Calculated properties

GaInSe$_2$ (space group #164), two-dimensional (2D) nanosheet, 4-layer by PET-MAD-S 1.6+D3(BJ) (machine-learned potential) → energy of cleavage 0.31 J m⁻²
zirconium nitride (10$\bar{1}$0) (space group #194), thickness t = 5.5 Å by PBE → DOS near E$_F$ (about ±0.2 eV) 0.408 states/eV per atom
fcc iridium, neutral interstitial nitrogen atom, 27-atom supercell, referenced to the pure elements by PBE (remark: doubtful) → defect formation energy 3.79 eV
NbZrB$_4$ (space group #71) by PET-OMat-S (machine-learned potential) → polycrystalline transverse sound velocity 5.834 km/s, Θ$_D$ (elastic) 892.8 K
Au5CuSn6 (space group C2/m), (100) surface, 6.6 Å film by PBEsol → ⟨d$_{NN}$⟩ 2.722 Å, geometric slab thickness excluding atomic radii 4.918 Å, shortest interatomic distance 2.664 Å
CrSiTe3 (space group R-3), sheet, 1 layer by LDA → IP 5.18 eV
GaNiRuTi (space group #99) by PBEsol → atomic volume 13.2 Å3/atom
InGa2SbBi2 (space group P3m1), neutral Bi vacancy (next to 3 Ga and 1 In), 24-atom cell by r2SCAN → DOS near E$_F$ (about ±0.4 eV) 0.206 states/eV per atom
TiHfN$_2$ (space group #123) by LDA → DOS near E$_F$ (about ±0.2 eV) 0.389 states/eV per atom, ⟨v$_F$⟩ 7.703 10⁵ m/s
Ag$_3$CuO$_2$ (space group #166) by HSE06 (remark: doubtful: it includes the strain energy of another functional's geometry) → mixing energy relative to Cu$_2$O and Ag$_2$O in the Pn$\bar{3}$m structure -17.91 meV per atom
cubic sodium thioantimonate (001), thickness t = 14.2 Å by LDA → IP 6.19 eV
ZnHgSeTe (space group #160), gallium replacing zinc, site fraction 1/7 by HSE06 (remark: doubtful) → computed largest energy gap near the Fermi level 0.754 eV, total spin moment per cell 1 Bohr magnetons
TiZrGe$_2$Si$_2$ (space group #22) by r2SCAN → DOS near E$_F$ (about ±0.2 eV) 0.339 states/eV per atom
mitrofanovite Pt$_3$Te$_4$ (10$\bar{1}$1) (space group #166), thickness t = 6.9 Å by PBE → DOS near E$_F$ (about ±0.2 eV) 0.434 states/eV per atom
HfZrC2 (space group P4/mmm), (110) surface, 7.0 Å film by PBEsol → vacuum work function 3.91 eV
ReMoSe$_4$ (space group #12) by PBE+D3(BJ) → cell length a 26.11 Å, b-axis lattice constant 3.230 Å, cell length c 5.670 Å, mass per unit volume 8.500 g/cm³, ⟨d$_{NN}$⟩ 2.514 Å, lattice parameter β (conventional cell) 102.2 °
cobalt (001) (space group #227), thickness t = 7.6 Å by SevenNet-0 (machine-learned potential) → specific surface energy 2.23 J m⁻²; vs measured: Co (Fm-3m): mean surface energy 2.282 J/m² (high temperature, near melting point)
VHfO$_4$ (010) (space group #65), thickness t = 13.2 Å by PBEsol → vacuum work function 5.05 eV
PdPtSe$_4$ (space group #14) by PBEsol → shortest interatomic distance 2.413 Å
Pb$_2$SSe (space group #166) by PBEsol → cell length a 4.245 Å, cell length c 20.79 Å, mass per unit volume 8.069 g/cm³, ⟨d$_{NN}$⟩ 2.982 Å, shortest interatomic distance 2.962 Å
defect chalcopyrite zinc aluminum selenide, germanium replacing aluminum (site 1 of 2), site fraction 1/10 by PBE → cell length a 5.628 Å, cell length c 11.08 Å, ⟨d⟩ from the doped site to its 4 NNs 2.571 Å, volumetric strain based on volume per atom 0.803 %
InGaZnO4 (space group R3m), Sb substituting for Zn, 1 in 4 by PBEsol → cell length a 3.343 Å, cell length c 26.50 Å, ⟨d⟩ from the doped site to its 4 NNs 2.194 Å, volumetric strain based on volume per atom 4.826 %
Ca$_6$As$_2$I$_2$ClBr$_3$ (space group #115) by SevenNet-l3i5 (machine-learned potential) → formation energy per atom -1.75 eV per atom
TiGeO$_4$ (001) (space group #113), thickness t = 17.6 Å by HSE06 → electron affinity 3.59 eV